First-principles data

With r²SCAN+rVV10, we obtain for C22H14Br2F4N6O2Zn (space group C2) a Bader partial charge averaged over F sites of -0.69 e.